Relaxed structures from a DFT study of interstitial Pd at the 90° Shockley partial in Si (Fd-3m)

They can include metastable forms and reference structures, such as a clean host or a free molecule. Learned potentials proposed many of the starting structures, and made any amorphous part.

The defect in the dipole's cell (PdSi576, charge -2), relaxed in r2SCAN:
577
Lattice="18.8602 -18.9094 0.0129 21.0645 18.9094 -0.0214 0 0 15.3992" pbc="T T T"
Si 19.637 -16.149 0.019
Si 21.826 -15.346 0.02
Si 15.059 -12.999 0.015
Si 21.733 -12.989 0.014
Si 17.281 -12.206 0.017
Si 23.919 -12.159 0.013
Si 10.546 -9.862 0.017
Si 17.249 -9.842 0.013
Si 23.89 -9.816 0.009
Si 19.473 -9.056 0.012
Si 19.501 -6.698 0.011
Si 26.114 -6.693 0.001
Si 8.262 -5.88 0.01
Si 15.06 -5.899 0.006
Si 21.725 -5.907 0.008
Si 28.327 -5.926 0.024
Si 21.826 -3.552 0.008
Si 28.365 -3.578 0.037
Si 15.165 -3.537 0.006
Si 3.678 -2.754 0.02
Si 17.432 -2.759 0.005
Si 24.057 -2.766 -0.001
Si 17.747 -0.414 0.014
Si 1.079 0.398 0.029
Si 19.977 0.401 -0.005
Si 20.277 2.746 0.008
Si 34.002 2.702 0.02
Si 7.343 2.793 0.002
Si 13.757 2.887 0.017
Si 22.522 3.548 0.008
Si 36.212 3.546 0.005
Si 15.968 3.596 0.008
Si 16.025 5.932 0.009
Si 22.63 5.905 0.005
Si 29.356 5.857 0.016
Si 31.604 6.649 -0.001
Si 18.236 6.705 0.004
Si 24.87 6.685 0.01
Si 11.641 9.061 -0.009
Si 18.252 9.052 0.005
Si 24.899 9.051 0.005
Si 13.849 9.82 0.024
Si 20.46 9.848 -0.001
Si 27.131 9.836 0.014
Si 20.421 12.204 -0.004
Si 27.106 12.21 0.001
Si 16.016 12.937 -0.01
Si 22.63 12.997 -0.005
Si 22.534 15.356 -0.007
Si 18.097 16.132 -0.011
Si 3.346 -0.395 0.081
Si 7.633 0.43 0.072
Si 29.338 3.468 0.072
Si 13.821 12.154 0.055
Si 30.581 -2.857 0.152
Si 13.359 0.604 0.263
Si 31.098 -0.609 0.643
Si 11.145 0.614 1.256
Si 33.313 -0.604 1.663
Si 11.722 -3.428 1.806
Si 10.586 2.866 1.76
Si 16.316 -16.147 1.942
Si 18.518 -15.345 1.944
Si 18.414 -12.989 1.939
Si 25.022 -12.957 1.923
Si 13.887 -12.254 1.938
Si 20.622 -12.198 1.937
Si 13.885 -9.863 1.93
Si 20.586 -9.843 1.934
Si 27.181 -9.817 1.907
Si 16.121 -9.064 1.94
Si 29.4 -9.095 1.926
Si 9.428 -9.038 1.943
Si 22.794 -9.041 1.935
Si 29.39 -6.774 1.933
Si 16.157 -6.69 1.941
Si 22.816 -6.691 1.933
Si 9.435 -6.637 1.931
Si 18.399 -5.909 1.937
Si 25.031 -5.907 1.927
Si 11.683 -5.826 1.87
Si 25.114 -3.556 1.931
Si 4.835 -3.53 1.949
Si 18.508 -3.548 1.94
Si 33.734 -2.894 1.926
Si 14.054 -2.706 1.909
Si 20.752 -2.75 1.931
Si 21.041 -0.4 1.916
Si 27.559 -0.428 1.929
Si 23.301 0.399 1.875
Si 37.707 0.402 1.916
Si 16.985 2.748 1.937
Si 23.628 2.743 1.925
Si 4.075 2.763 1.934
Si 32.729 3.39 1.941
Si 19.208 3.544 1.934
Si 25.913 3.505 1.939
Si 6.228 3.61 1.906
Si 12.723 3.724 1.922
Si 32.713 5.804 1.922
Si 19.31 5.898 1.93
Si 25.991 5.878 1.93
Si 12.741 6.033 1.931
Si 14.958 6.732 1.934
Si 21.532 6.699 1.929
Si 8.341 6.769 1.862
Si 28.266 9.034 1.939
Si 14.956 9.06 1.944
Si 21.562 9.058 1.927
Si 17.156 9.843 1.929
Si 23.785 9.851 1.926
Si 17.115 12.187 1.927
Si 23.757 12.215 1.924
Si 19.307 12.987 1.922
Si 25.981 13.013 1.927
Si 19.206 15.338 1.914
Si 21.392 16.144 1.916
Si 21.079 18.503 1.927
Si 31.586 -6.014 2.018
Si 27.331 -2.785 1.967
Si 7.06 -2.703 1.957
Si 14.542 -0.381 2.008
Si 4.479 0.416 2.001
Si 16.757 0.395 1.962
Si 30.385 2.663 2.05
Si 28.246 6.64 1.963
Si 31.561 -3.689 2.082
Si 6.793 -0.337 2.107
Si 29.774 0.349 2.311
Si 11.245 -0.344 3.464
Si 34.245 0.334 3.675
Si 9.474 3.683 3.694
Si 26.081 -9.067 3.84
Si 12.769 -9.031 3.847
Si 12.788 -6.635 3.825
Si 10.663 -2.649 3.754
Si 24.274 -0.404 3.834
Si 36.559 -0.418 3.783
Si 1.1 0.406 3.848
Si 26.485 0.379 3.82
Si 33.983 2.702 3.834
Si 13.7 2.777 3.828
Si 22.527 3.544 3.848
Si 36.205 3.53 3.839
Si 22.637 5.906 3.85
Si 9.451 6.008 3.764
Si 24.878 6.695 3.848
Si 18.243 9.034 3.85
Si 24.913 9.067 3.848
Si 20.414 12.194 3.847
Si 27.148 12.258 3.847
Si 22.62 12.988 3.846
Si 22.517 15.344 3.84
Si 18.1 16.144 3.836
Si 19.643 -16.145 3.869
Si 21.83 -15.341 3.871
Si 15.055 -13.013 3.859
Si 21.729 -12.991 3.863
Si 17.278 -12.216 3.862
Si 23.922 -12.192 3.858
Si 10.544 -9.869 3.864
Si 17.251 -9.852 3.859
Si 23.881 -9.849 3.856
Si 19.475 -9.062 3.859
Si 19.505 -6.703 3.858
Si 26.079 -6.738 3.851
Si 28.296 -6.039 3.856
Si 15.045 -5.874 3.864
Si 21.727 -5.903 3.857
Si 8.323 -5.801 3.864
Si 28.313 -3.732 3.867
Si 34.807 -3.612 3.876
Si 15.124 -3.501 3.87
Si 21.828 -3.55 3.854
Si 8.314 -3.387 3.854
Si 3.654 -2.763 3.864
Si 24.051 -2.756 3.852
Si 17.411 -2.748 3.867
Si 3.334 -0.403 3.871
Si 17.728 -0.403 3.924
Si 13.443 0.42 3.9
Si 19.991 0.396 3.875
Si 20.285 2.745 3.857
Si 26.985 2.704 3.893
Si 7.299 2.894 3.857
Si 15.919 3.545 3.857
Si 29.354 5.83 3.916
Si 16.004 5.897 3.857
Si 31.602 6.639 3.856
Si 18.219 6.684 3.852
Si 11.646 6.77 3.852
Si 11.636 9.091 3.858
Si 13.856 9.812 3.876
Si 20.45 9.838 3.851
Si 27.151 9.867 3.855
Si 13.835 12.135 3.906
Si 16.014 12.954 3.86
Si 30.448 -2.866 4.016
Si 29.317 3.433 3.992
Si 7.708 0.604 4.124
Si 29.889 -0.613 4.525
Si 9.914 0.606 5.123
Si 27.684 -0.611 5.542
Si 10.453 2.851 5.627
Si 11.713 -3.436 5.739
Si 33.408 -0.431 5.71
Si 37.689 0.394 5.705
Si 8.356 6.749 5.715
Si 21.097 18.51 5.743
Si 16.295 -16.156 5.789
Si 18.503 -15.357 5.794
Si 18.405 -12.998 5.79
Si 25.021 -12.943 5.797
Si 13.93 -12.21 5.784
Si 20.615 -12.207 5.789
Si 20.577 -9.852 5.787
Si 13.904 -9.835 5.771
Si 27.188 -9.827 5.76
Si 16.137 -9.053 5.782
Si 22.785 -9.057 5.781
Si 29.396 -9.066 5.795
Si 9.427 -9.043 5.79
Si 16.168 -6.687 5.779
Si 22.801 -6.71 5.783
Si 29.387 -6.744 5.803
Si 9.434 -6.644 5.786
Si 31.594 -6.004 5.838
Si 18.409 -5.91 5.782
Si 25.013 -5.938 5.777
Si 11.678 -5.832 5.763
Si 18.518 -3.554 5.781
Si 25.069 -3.602 5.781
Si 4.819 -3.546 5.78
Si 27.281 -2.894 5.773
Si 20.761 -2.751 5.781
Si 33.693 -2.796 5.781
Si 7.029 -2.706 5.771
Si 14.018 -2.699 5.819
Si 21.055 -0.405 5.795
Si 4.32 0.41 5.822
Si 16.597 0.402 5.848
Si 23.283 0.41 5.778
Si 16.971 2.742 5.786
Si 4.079 2.774 5.783
Si 23.605 2.756 5.782
Si 19.203 3.537 5.778
Si 25.871 3.539 5.789
Si 32.849 3.505 5.789
Si 6.237 3.632 5.801
Si 12.67 3.578 5.754
Si 12.709 5.924 5.762
Si 19.307 5.895 5.777
Si 25.975 5.902 5.782
Si 32.775 5.88 5.776
Si 14.925 6.685 5.782
Si 21.531 6.691 5.775
Si 28.226 6.675 5.808
Si 14.941 9.025 5.795
Si 21.56 9.05 5.774
Si 28.259 9.057 5.787
Si 17.147 9.812 5.775
Si 23.783 9.841 5.774
Si 17.119 12.155 5.77
Si 23.751 12.205 5.769
Si 19.304 12.986 5.77
Si 25.972 13 5.77
Si 19.211 15.344 5.763
Si 21.399 16.148 5.765
Si 31.565 -3.679 5.886
Si 6.529 -0.371 5.884
Si 14.277 -0.34 5.946
Si 30.625 2.679 5.892
Si 31.222 0.368 6.162
Si 9.819 -0.371 7.311
Si 26.755 0.34 7.545
Si 10.413 -2.68 7.597
Si 24.437 -0.406 7.64
Si 34.506 0.368 7.603
Si 9.47 3.674 7.587
Si 9.443 5.998 7.641
Si 19.638 -16.149 7.719
Si 21.826 -15.347 7.72
Si 15.063 -12.998 7.715
Si 21.733 -12.989 7.714
Si 17.283 -12.204 7.717
Si 23.919 -12.159 7.713
Si 10.545 -9.864 7.717
Si 17.251 -9.84 7.713
Si 23.89 -9.817 7.709
Si 12.777 -9.053 7.698
Si 19.475 -9.053 7.712
Si 26.098 -9.036 7.686
Si 12.809 -6.67 7.676
Si 19.505 -6.694 7.712
Si 26.114 -6.695 7.702
Si 8.261 -5.879 7.71
Si 15.06 -5.9 7.706
Si 21.73 -5.9 7.709
Si 28.328 -5.931 7.724
Si 28.367 -3.585 7.734
Si 34.803 -3.637 7.679
Si 8.189 -3.506 7.699
Si 15.165 -3.537 7.707
Si 21.834 -3.543 7.71
Si 3.678 -2.754 7.719
Si 17.432 -2.759 7.707
Si 24.065 -2.747 7.702
Si 17.746 -0.413 7.716
Si 36.716 -0.412 7.663
Si 1.079 0.398 7.729
Si 19.976 0.4 7.7
Si 20.274 2.746 7.708
Si 27.018 2.7 7.672
Si 34.007 2.704 7.717
Si 7.343 2.793 7.702
Si 13.756 2.888 7.717
Si 29.322 3.44 7.742
Si 22.517 3.55 7.707
Si 36.217 3.546 7.706
Si 15.967 3.596 7.707
Si 29.357 5.836 7.719
Si 16.025 5.932 7.709
Si 22.627 5.907 7.705
Si 31.602 6.646 7.699
Si 11.65 6.736 7.683
Si 18.235 6.705 7.703
Si 24.866 6.689 7.708
Si 11.641 9.059 7.691
Si 18.252 9.052 7.704
Si 24.897 9.054 7.704
Si 13.851 9.813 7.719
Si 20.459 9.849 7.698
Si 27.129 9.84 7.712
Si 13.825 12.144 7.745
Si 20.421 12.204 7.695
Si 27.105 12.213 7.7
Si 16.017 12.937 7.685
Si 22.629 12.998 7.695
Si 22.533 15.356 7.692
Si 18.099 16.132 7.686
Si 30.584 -2.86 7.847
Si 3.346 -0.395 7.78
Si 7.633 0.43 7.772
Si 13.358 0.605 7.963
Si 31.125 -0.613 8.341
Si 11.144 0.614 8.956
Si 33.324 -0.612 9.36
Si 11.721 -3.428 9.506
Si 10.586 2.866 9.459
Si 16.317 -16.148 9.643
Si 18.518 -15.345 9.645
Si 18.415 -12.989 9.639
Si 25.022 -12.958 9.623
Si 13.887 -12.255 9.638
Si 20.623 -12.197 9.637
Si 13.885 -9.864 9.63
Si 20.587 -9.842 9.634
Si 27.181 -9.819 9.607
Si 16.121 -9.064 9.64
Si 29.4 -9.097 9.626
Si 9.428 -9.038 9.643
Si 22.795 -9.039 9.635
Si 29.39 -6.777 9.634
Si 16.157 -6.69 9.642
Si 22.82 -6.689 9.633
Si 9.435 -6.637 9.631
Si 18.4 -5.908 9.638
Si 25.035 -5.904 9.627
Si 11.682 -5.826 9.57
Si 25.122 -3.551 9.629
Si 4.834 -3.53 9.649
Si 18.509 -3.548 9.642
Si 33.742 -2.902 9.621
Si 14.054 -2.706 9.61
Si 20.754 -2.749 9.633
Si 21.049 -0.4 9.617
Si 27.588 -0.417 9.585
Si 23.314 0.398 9.568
Si 37.704 0.401 9.613
Si 16.983 2.749 9.638
Si 23.626 2.744 9.62
Si 4.075 2.763 9.635
Si 32.721 3.387 9.632
Si 19.207 3.544 9.634
Si 25.911 3.502 9.62
Si 6.228 3.609 9.606
Si 12.723 3.724 9.623
Si 32.714 5.801 9.621
Si 19.309 5.898 9.63
Si 25.99 5.876 9.622
Si 12.741 6.032 9.631
Si 14.958 6.732 9.634
Si 21.53 6.7 9.629
Si 8.341 6.767 9.562
Si 28.264 9.038 9.634
Si 14.956 9.06 9.644
Si 21.561 9.059 9.627
Si 17.155 9.843 9.628
Si 23.784 9.851 9.627
Si 17.115 12.186 9.625
Si 23.756 12.216 9.624
Si 19.307 12.987 9.621
Si 25.98 13.014 9.626
Si 19.206 15.338 9.613
Si 21.392 16.144 9.615
Si 21.077 18.503 9.625
Si 31.592 -6.035 9.706
Si 27.34 -2.777 9.661
Si 7.059 -2.703 9.657
Si 14.54 -0.381 9.709
Si 4.478 0.416 9.701
Si 16.754 0.396 9.662
Si 30.373 2.655 9.722
Si 28.244 6.646 9.652
Si 31.577 -3.717 9.76
Si 6.793 -0.337 9.807
Si 29.79 0.347 9.98
Si 11.244 -0.344 11.164
Si 34.245 0.33 11.375
Si 9.474 3.683 11.394
Si 26.082 -9.066 11.539
Si 12.769 -9.031 11.547
Si 12.788 -6.635 11.525
Si 10.662 -2.649 11.454
Si 24.298 -0.401 11.526
Si 36.558 -0.42 11.482
Si 1.098 0.405 11.547
Si 26.514 0.385 11.489
Si 33.973 2.697 11.531
Si 13.7 2.777 11.528
Si 22.528 3.544 11.546
Si 36.198 3.528 11.537
Si 22.637 5.906 11.548
Si 9.452 6.008 11.464
Si 24.879 6.691 11.545
Si 24.914 9.064 11.546
Si 20.413 12.194 11.548
Si 27.148 12.257 11.546
Si 22.62 12.988 11.547
Si 22.516 15.344 11.541
Si 18.1 16.143 11.536
Si 19.643 -16.145 11.57
Si 21.83 -15.341 11.571
Si 15.053 -13.015 11.559
Si 21.729 -12.99 11.563
Si 17.277 -12.217 11.562
Si 23.922 -12.192 11.558
Si 10.545 -9.869 11.563
Si 17.251 -9.852 11.559
Si 23.882 -9.848 11.556
Si 19.475 -9.062 11.559
Si 19.507 -6.703 11.558
Si 26.081 -6.738 11.55
Si 28.295 -6.033 11.555
Si 15.045 -5.874 11.564
Si 21.729 -5.902 11.556
Si 8.322 -5.801 11.564
Si 28.318 -3.725 11.566
Si 34.809 -3.616 11.576
Si 15.124 -3.5 11.57
Si 21.834 -3.549 11.554
Si 8.314 -3.387 11.554
Si 3.653 -2.763 11.564
Si 24.059 -2.751 11.55
Si 17.41 -2.747 11.567
Si 3.332 -0.403 11.571
Si 17.729 -0.402 11.622
Si 13.442 0.42 11.601
Si 19.991 0.396 11.572
Si 20.285 2.745 11.555
Si 26.985 2.711 11.579
Si 7.299 2.894 11.557
Si 15.918 3.547 11.558
Si 29.352 5.842 11.601
Si 16.004 5.899 11.559
Si 31.602 6.639 11.554
Si 18.219 6.685 11.553
Si 11.646 6.77 11.552
Si 18.242 9.035 11.55
Si 11.636 9.091 11.559
Si 13.856 9.811 11.577
Si 20.45 9.839 11.552
Si 27.15 9.867 11.553
Si 13.835 12.134 11.607
Si 16.014 12.951 11.559
Si 30.473 -2.909 11.683
Si 29.308 3.453 11.656
Si 7.708 0.604 11.824
Si 29.946 -0.658 12.139
Si 9.914 0.606 12.823
Si 27.751 -0.572 13.213
Si 10.453 2.851 13.327
Si 11.713 -3.437 13.439
Si 33.435 -0.438 13.422
Si 37.686 0.393 13.406
Si 8.356 6.75 13.414
Si 21.094 18.511 13.443
Si 16.291 -16.156 13.487
Si 18.5 -15.357 13.493
Si 18.405 -12.998 13.49
Si 25.021 -12.942 13.496
Si 13.923 -12.216 13.483
Si 20.615 -12.206 13.489
Si 13.901 -9.839 13.47
Si 20.579 -9.849 13.486
Si 27.189 -9.826 13.46
Si 16.135 -9.055 13.482
Si 22.787 -9.052 13.48
Si 29.396 -9.062 13.494
Si 9.427 -9.044 13.489
Si 16.167 -6.689 13.478
Si 22.808 -6.704 13.482
Si 29.387 -6.738 13.503
Si 9.434 -6.645 13.485
Si 31.595 -6.002 13.541
Si 18.407 -5.911 13.481
Si 25.021 -5.926 13.475
Si 11.678 -5.833 13.463
Si 18.518 -3.555 13.479
Si 25.092 -3.585 13.476
Si 4.819 -3.548 13.48
Si 27.307 -2.857 13.474
Si 20.761 -2.752 13.478
Si 33.698 -2.802 13.483
Si 7.029 -2.706 13.471
Si 14.017 -2.699 13.519
Si 21.056 -0.406 13.489
Si 4.319 0.41 13.522
Si 16.598 0.403 13.546
Si 23.282 0.413 13.459
Si 16.973 2.743 13.485
Si 30.593 2.688 13.548
Si 4.079 2.775 13.483
Si 23.606 2.757 13.479
Si 19.206 3.538 13.478
Si 25.87 3.535 13.484
Si 32.836 3.486 13.489
Si 6.237 3.632 13.5
Si 12.67 3.578 13.455
Si 12.709 5.924 13.462
Si 19.309 5.896 13.477
Si 25.975 5.898 13.48
Si 32.767 5.867 13.475
Si 14.924 6.688 13.484
Si 21.534 6.69 13.475
Si 28.223 6.677 13.499
Si 14.939 9.029 13.498
Si 21.561 9.05 13.474
Si 28.259 9.057 13.485
Si 17.147 9.813 13.476
Si 23.786 9.838 13.473
Si 17.117 12.155 13.472
Si 23.752 12.202 13.469
Si 19.302 12.986 13.471
Si 25.973 12.998 13.47
Si 19.209 15.344 13.465
Si 21.398 16.148 13.466
Si 31.566 -3.678 13.587
Si 6.529 -0.372 13.583
Si 14.278 -0.34 13.646
Si 31.225 0.34 13.805
Pd 28.935 1.07 14.715
Si 9.819 -0.371 15.011
Si 10.413 -2.68 15.296
Si 24.387 -0.43 15.334
Si 26.672 0.344 15.314
Si 34.509 0.371 15.316
Si 9.47 3.675 15.287
Si 9.443 5.998 15.341
Si 12.777 -9.052 15.397
Si 26.098 -9.034 15.385
Si 12.81 -6.67 15.375
Si 34.8 -3.637 15.385
Si 8.189 -3.506 15.398
Si 36.718 -0.413 15.367
Si 26.995 2.712 15.384
Si 11.65 6.738 15.382
